{"formula": "sinoite (disilicon dinitride oxide)", "case": "vacancy-hydrogen pair (V_O–H_i), in its lowest form at each charge", "xc": "DD-r2SCAN", "remark": "the supercell may bias an open shell's anisotropy; not checked against measurements", "minimum principal component of the elastic dipole tensor, charge state -2, Fermi level at the valence band maximum (positive for expansion) [eV]": -6.0, "middle eigenvalue of the elastic dipole tensor, charge state -2, EF at the valence band maximum (positive for lattice expansion) [eV]": 3.1, "largest eigenvalue of the defect force-dipole tensor at charge -2, with the Fermi level at the valence band edge (positive when the defect expands the lattice) [eV]": 6.5}
{"formula": "zinc-blende SiGe", "sg": "F-43m", "case": "Cd on Si's site, an ordered alloy, in its lowest form at each charge", "xc": "HSE06", "remark": "the spin is unsure; not checked against measurements", "P_min (q = 0), lowest principal value of the elastic dipole tensor Pij (P > 0 for expansion) [eV]": 3.8, "middle principal value of the elastic dipole tensor Pij at q = 0 (positive = expands the crystal) [eV]": 3.8, "maximum eigenvalue of the elastic dipole tensor Pij for q = 0 (positive = expansive) [eV]": 11.6}
{"formula": "theta-alumina", "case": "hafnium atom occupying an aluminum lattice site, in its lowest form at each charge", "xc": "DD-r2SCAN", "remark": "not checked against measurements", "minimum principal component of the elastic dipole tensor, charge state -1, Fermi level at the valence band maximum (positive for expansion) [eV]": 12.7, "middle eigenvalue of the elastic dipole tensor, charge state -1, EF at the valence band maximum (positive for lattice expansion) [eV]": 18.2, "largest eigenvalue of the defect force-dipole tensor at charge -1, with the Fermi level at the valence band edge (positive when the defect expands the lattice) [eV]": 20.2}
{"formula": "CuAu-I ordered In0.5Ga0.5As", "case": "gallium vacancy, an ordered alloy, in its lowest form at each charge", "xc": "r2SCAN", "remark": "not checked against measurements", "minimum principal component of the elastic dipole tensor, charge state -3, Fermi level at the valence band maximum (positive for expansion) [eV]": -7.0, "middle eigenvalue of the elastic dipole tensor, charge state -3, EF at the valence band maximum (positive for lattice expansion) [eV]": -7.0, "largest eigenvalue of the defect force-dipole tensor at charge -3, with the Fermi level at the valence band edge (positive when the defect expands the lattice) [eV]": -1.7}
{"formula": "α-molybdenum disilicide", "case": "silver atom occupying a molybdenum lattice site", "xc": "PBEsol", "remark": "not checked against measurements", "minimum principal component of the elastic dipole tensor (positive = expansive) [eV]": 4.8, "P2, elastic dipole tensor eigenvalue with P1 ≤ P2 ≤ P3 (positive for expansion) [eV]": 9.0, "P1 (elastic dipole principal values ordered P1 ≥ P2 ≥ P3, positive for dilatation of the crystal) [eV]": 9.0}
{"formula": "low quartz (silica)", "case": "lead atom occupying a silicon lattice site, in its lowest form at each charge", "xc": "HSE06", "remark": "the supercell may bias an open shell's anisotropy; not checked against measurements", "minimum principal component of the elastic dipole tensor, charge state -1, Fermi level at the valence band maximum (positive for expansion) [eV]": 0.8, "middle eigenvalue of the elastic dipole tensor, charge state -1, EF at the valence band maximum (positive for lattice expansion) [eV]": 6.7, "largest eigenvalue of the defect force-dipole tensor at charge -1, with the Fermi level at the valence band edge (positive when the defect expands the lattice) [eV]": 10.6}
{"formula": "wurtzite beryllium oxide", "sg": "P63mc", "case": "beryllium vacancy, in its lowest form at each charge", "xc": "HSE06", "remark": "not checked against measurements", "minimum principal component of the elastic dipole tensor, charge state -1, Fermi level at the valence band maximum (positive for expansion) [eV]": -3.4, "middle eigenvalue of the elastic dipole tensor, charge state -1, EF at the valence band maximum (positive for lattice expansion) [eV]": 9.2, "largest eigenvalue of the defect force-dipole tensor at charge -1, with the Fermi level at the valence band edge (positive when the defect expands the lattice) [eV]": 9.2}
{"formula": "ordered Hf0.5Zr0.5O2", "sg": "Pc", "case": "vacancy-hydrogen pair (V_Hf–H_i), an ordered alloy, in its lowest form at each charge", "xc": "DD-r2SCAN", "remark": "not checked against measurements", "minimum principal component of the elastic dipole tensor, charge state -3, Fermi level at the valence band maximum (positive for expansion) [eV]": 3.5, "middle eigenvalue of the elastic dipole tensor, charge state -3, EF at the valence band maximum (positive for lattice expansion) [eV]": 12.2, "largest eigenvalue of the defect force-dipole tensor at charge -3, with the Fermi level at the valence band edge (positive when the defect expands the lattice) [eV]": 14.5}
{"formula": "wurtzite aluminum nitride", "case": "nitrogen vacancy, in its lowest form at each charge", "xc": "HSE06", "remark": "the spin is unsure; not checked against measurements", "minimum principal component of the elastic dipole tensor, charge state -1, Fermi level at the valence band maximum (positive for expansion) [eV]": -4.8, "middle eigenvalue of the elastic dipole tensor, charge state -1, EF at the valence band maximum (positive for lattice expansion) [eV]": -0.6, "largest eigenvalue of the defect force-dipole tensor at charge -1, with the Fermi level at the valence band edge (positive when the defect expands the lattice) [eV]": 11.6}
{"formula": "cubic yttrium oxide", "sg": "Ia-3", "case": "germanium interstitial, in the lowest form on its migration path", "xc": "r2SCAN", "remark": "a rival form or path lies close; not checked against measurements", "P_min (q = 0), lowest principal value of the elastic dipole tensor Pij (P > 0 for expansion) [eV]": 9.7, "middle principal value of the elastic dipole tensor Pij at q = 0 (positive = expands the crystal) [eV]": 16.5, "maximum eigenvalue of the elastic dipole tensor Pij for q = 0 (positive = expansive) [eV]": 24.2}
{"formula": "4H-silicon carbide", "case": "technetium atom occupying a silicon lattice site, in its lowest form at each charge", "xc": "r2SCAN", "remark": "not checked against measurements", "P_min (q = 0), lowest principal value of the elastic dipole tensor Pij (P > 0 for expansion) [eV]": 6.4, "middle principal value of the elastic dipole tensor Pij at q = 0 (positive = expands the crystal) [eV]": 8.8, "maximum eigenvalue of the elastic dipole tensor Pij for q = 0 (positive = expansive) [eV]": 11.4}
{"formula": "m-hafnium oxide", "case": "rhodium atom occupying a hafnium lattice site, in its lowest form at each charge", "xc": "r2SCAN", "remark": "not checked against measurements", "minimum principal component of the elastic dipole tensor, charge state -1, Fermi level at the valence band maximum (positive for expansion) [eV]": -7.3, "middle eigenvalue of the elastic dipole tensor, charge state -1, EF at the valence band maximum (positive for lattice expansion) [eV]": 0.7, "largest eigenvalue of the defect force-dipole tensor at charge -1, with the Fermi level at the valence band edge (positive when the defect expands the lattice) [eV]": 5.9}
{"formula": "β-Ga2O3", "sg": "C2/m", "case": "Si on Ga's site next to a vacancy of Ga, in the lowest form on its migration path", "xc": "PBEsol", "remark": "depends on the cell's size; a rival form or path lies close; not checked against measurements", "minimum principal component of the elastic dipole tensor, charge state -2, Fermi level at the valence band maximum (positive for expansion) [eV]": -19.4, "middle eigenvalue of the elastic dipole tensor, charge state -2, EF at the valence band maximum (positive for lattice expansion) [eV]": -0.4, "largest eigenvalue of the defect force-dipole tensor at charge -2, with the Fermi level at the valence band edge (positive when the defect expands the lattice) [eV]": 2.8}
{"formula": "β-Si3N4", "sg": "P63/m", "case": "C on Si's site next to interstitial H, in its lowest form at each charge", "xc": "r2SCAN", "remark": "not checked against measurements", "minimum principal component of the elastic dipole tensor, charge state -3, Fermi level at the valence band maximum (positive for expansion) [eV]": -3.4, "middle eigenvalue of the elastic dipole tensor, charge state -3, EF at the valence band maximum (positive for lattice expansion) [eV]": 10.5, "largest eigenvalue of the defect force-dipole tensor at charge -3, with the Fermi level at the valence band edge (positive when the defect expands the lattice) [eV]": 20.6}
{"formula": "zinc-blende gallium arsenide", "case": "oxygen interstitial, in the lowest form on its migration path", "xc": "PBEsol", "remark": "the same calculation in r2SCAN missed its lab check", "P_min (q = 0), lowest principal value of the elastic dipole tensor Pij (P > 0 for expansion) [eV]": 2.4, "middle principal value of the elastic dipole tensor Pij at q = 0 (positive = expands the crystal) [eV]": 2.5, "maximum eigenvalue of the elastic dipole tensor Pij for q = 0 (positive = expansive) [eV]": 11.5}
{"formula": "hcp titanium", "case": "lithium on a lattice site", "xc": "RPBE", "remark": "the same calculation in PBEsol missed its lab check", "minimum principal component of the elastic dipole tensor (positive = expansive) [eV]": -1.2, "P2, elastic dipole tensor eigenvalue with P1 ≤ P2 ≤ P3 (positive for expansion) [eV]": -1.2, "P1 (elastic dipole principal values ordered P1 ≥ P2 ≥ P3, positive for dilatation of the crystal) [eV]": -1.0}
{"formula": "wurtzite GaN", "sg": "P63mc", "case": "O on N's site next to a vacancy of Ga, in its lowest form at each charge", "xc": "HSE06", "remark": "not checked against measurements", "minimum principal component of the elastic dipole tensor, charge state -2, Fermi level at the valence band maximum (positive for expansion) [eV]": 1.9, "middle eigenvalue of the elastic dipole tensor, charge state -2, EF at the valence band maximum (positive for lattice expansion) [eV]": 3.0, "largest eigenvalue of the defect force-dipole tensor at charge -2, with the Fermi level at the valence band edge (positive when the defect expands the lattice) [eV]": 4.9}
{"formula": "diamond cubic Si", "sg": "Fd-3m", "case": "interstitial F next to interstitial H, in its lowest form at each charge", "xc": "DD-r2SCAN", "P_min (q = 0), lowest principal value of the elastic dipole tensor Pij (P > 0 for expansion) [eV]": 5.6, "middle principal value of the elastic dipole tensor Pij at q = 0 (positive = expands the crystal) [eV]": 5.6, "maximum eigenvalue of the elastic dipole tensor Pij for q = 0 (positive = expansive) [eV]": 17.0}
{"formula": "zinc-blende aluminum arsenide", "case": "oxygen atom occupying an arsenic lattice site, in its lowest form at each charge", "xc": "r2SCAN", "remark": "not checked against measurements", "minimum principal component of the elastic dipole tensor, charge state +1, Fermi level at the valence band maximum (positive for expansion) [eV]": -13.4, "middle eigenvalue of the elastic dipole tensor, charge state +1, EF at the valence band maximum (positive for lattice expansion) [eV]": -13.4, "largest eigenvalue of the defect force-dipole tensor at charge +1, with the Fermi level at the valence band edge (positive when the defect expands the lattice) [eV]": -0.8}
{"formula": "hcp Co", "sg": "P63/mmc", "case": "Y on Co's site", "xc": "PBEsol", "remark": "the same calculation in RPBE missed its lab check", "minimum principal component of the elastic dipole tensor (positive = expansive) [eV]": 17.7, "P2, elastic dipole tensor eigenvalue with P1 ≤ P2 ≤ P3 (positive for expansion) [eV]": 17.7, "P1 (elastic dipole principal values ordered P1 ≥ P2 ≥ P3, positive for dilatation of the crystal) [eV]": 20.8}
{"formula": "InGaZnO4", "sg": "P2/m", "case": "Li on Zn's site next to Zn on Ga's site, with its cations ordered, in its lowest form at each charge", "xc": "HSEsol", "remark": "the supercell may bias an open shell's anisotropy; not checked against measurements", "minimum principal component of the elastic dipole tensor, charge state +1, Fermi level at the valence band maximum (positive for expansion) [eV]": 1.9, "middle eigenvalue of the elastic dipole tensor, charge state +1, EF at the valence band maximum (positive for lattice expansion) [eV]": 2.8, "largest eigenvalue of the defect force-dipole tensor at charge +1, with the Fermi level at the valence band edge (positive when the defect expands the lattice) [eV]": 4.8}
{"formula": "monoclinic zirconia", "case": "hafnium-vacancy pair (Hf_Zr–V_Zr), in the lowest form on its migration path", "xc": "HSE06", "remark": "a rival form or path lies close; not checked against measurements", "minimum principal component of the elastic dipole tensor, charge state -4, Fermi level at the valence band maximum (positive for expansion) [eV]": -1.6, "middle eigenvalue of the elastic dipole tensor, charge state -4, EF at the valence band maximum (positive for lattice expansion) [eV]": 9.3, "largest eigenvalue of the defect force-dipole tensor at charge -4, with the Fermi level at the valence band edge (positive when the defect expands the lattice) [eV]": 20.9}
{"formula": "bcc tantalum", "case": "gold–vacancy pair (Au_Ta–V_Ta), in the lowest form on its migration path", "xc": "PBEsol", "remark": "this method missed its lab check", "minimum principal component of the elastic dipole tensor (positive = expansive) [eV]": -12.6, "P2, elastic dipole tensor eigenvalue with P1 ≤ P2 ≤ P3 (positive for expansion) [eV]": -12.6, "P1 (elastic dipole principal values ordered P1 ≥ P2 ≥ P3, positive for dilatation of the crystal) [eV]": -11.4}
{"formula": "C54 titanium disilicide", "case": "hydrogen interstitial, in the lowest form on its migration path", "xc": "RPBE", "remark": "a rival form or path lies close; not checked against measurements", "minimum principal component of the elastic dipole tensor (positive = expansive) [eV]": 1.1, "P2, elastic dipole tensor eigenvalue with P1 ≤ P2 ≤ P3 (positive for expansion) [eV]": 2.0, "P1 (elastic dipole principal values ordered P1 ≥ P2 ≥ P3, positive for dilatation of the crystal) [eV]": 2.8}
{"formula": "rutile SnO2", "sg": "P42/mnm", "case": "F on O's site next to N on O's site, in its lowest form at each charge", "xc": "DD-r2SCAN", "remark": "not checked against measurements", "P_min (q = 0), lowest principal value of the elastic dipole tensor Pij (P > 0 for expansion) [eV]": 0.9, "middle principal value of the elastic dipole tensor Pij at q = 0 (positive = expands the crystal) [eV]": 5.9, "maximum eigenvalue of the elastic dipole tensor Pij for q = 0 (positive = expansive) [eV]": 8.3}
{"formula": "cuprite cuprous oxide", "case": "vacancy-hydrogen pair (V_Cu–H_i), in its lowest form at each charge", "xc": "HSE06", "remark": "not checked against measurements", "P_min (q = 0), lowest principal value of the elastic dipole tensor Pij (P > 0 for expansion) [eV]": -9.5, "middle principal value of the elastic dipole tensor Pij at q = 0 (positive = expands the crystal) [eV]": -7.4, "maximum eigenvalue of the elastic dipole tensor Pij for q = 0 (positive = expansive) [eV]": -7.4}
{"formula": "A-type lanthanum oxide", "case": "tin interstitial, in the lowest form on its migration path", "xc": "HSE06", "remark": "a rival form or path lies close; not checked against measurements", "minimum principal component of the elastic dipole tensor, charge state +4, Fermi level at the valence band maximum (positive for expansion) [eV]": 13.0, "middle eigenvalue of the elastic dipole tensor, charge state +4, EF at the valence band maximum (positive for lattice expansion) [eV]": 13.0, "largest eigenvalue of the defect force-dipole tensor at charge +4, with the Fermi level at the valence band edge (positive when the defect expands the lattice) [eV]": 34.4}
{"formula": "anatase TiO2", "sg": "I41/amd", "case": "Co on Ti's site, in its lowest form at each charge", "xc": "DD-r2SCAN", "remark": "the supercell may bias an open shell's anisotropy; not checked against measurements", "minimum principal component of the elastic dipole tensor, charge state -1, Fermi level at the valence band maximum (positive for expansion) [eV]": -0.7, "middle eigenvalue of the elastic dipole tensor, charge state -1, EF at the valence band maximum (positive for lattice expansion) [eV]": 1.1, "largest eigenvalue of the defect force-dipole tensor at charge -1, with the Fermi level at the valence band edge (positive when the defect expands the lattice) [eV]": 3.5}
{"formula": "zircon-type ZrSiO4", "case": "yttrium atom occupying a zirconium lattice site, in its lowest form at each charge", "xc": "DD-r2SCAN", "remark": "the supercell may bias an open shell's anisotropy; not checked against measurements", "minimum principal component of the elastic dipole tensor, charge state +1, Fermi level at the valence band maximum (positive for expansion) [eV]": 13.1, "middle eigenvalue of the elastic dipole tensor, charge state +1, EF at the valence band maximum (positive for lattice expansion) [eV]": 17.3, "largest eigenvalue of the defect force-dipole tensor at charge +1, with the Fermi level at the valence band edge (positive when the defect expands the lattice) [eV]": 18.4}
{"formula": "zinc-blende indium phosphide", "sg": "F-43m", "case": "arsenic-vacancy pair (As_P–V_P), in the lowest form on its migration path", "xc": "r2SCAN", "remark": "a rival form or path lies close; this method missed its lab check", "minimum principal component of the elastic dipole tensor, charge state +1, Fermi level at the valence band maximum (positive for expansion) [eV]": -6.1, "middle eigenvalue of the elastic dipole tensor, charge state +1, EF at the valence band maximum (positive for lattice expansion) [eV]": 0.3, "largest eigenvalue of the defect force-dipole tensor at charge +1, with the Fermi level at the valence band edge (positive when the defect expands the lattice) [eV]": 1.7}
{"formula": "C", "sg": "Fd-3m", "case": "Al on C's site next to interstitial H, in its lowest form at each charge", "xc": "r2SCAN", "P_min (q = 0), lowest principal value of the elastic dipole tensor Pij (P > 0 for expansion) [eV]": 24.8, "middle principal value of the elastic dipole tensor Pij at q = 0 (positive = expands the crystal) [eV]": 39.3, "maximum eigenvalue of the elastic dipole tensor Pij for q = 0 (positive = expansive) [eV]": 41.0}
{"formula": "hafnon (hafnium silicate)", "case": "silicon-on-hafnium antisite defect, in its lowest form at each charge", "xc": "r2SCAN", "remark": "not checked against measurements", "minimum principal component of the elastic dipole tensor, charge state -2, Fermi level at the valence band maximum (positive for expansion) [eV]": 11.9, "middle eigenvalue of the elastic dipole tensor, charge state -2, EF at the valence band maximum (positive for lattice expansion) [eV]": 16.5, "largest eigenvalue of the defect force-dipole tensor at charge -2, with the Fermi level at the valence band edge (positive when the defect expands the lattice) [eV]": 19.1}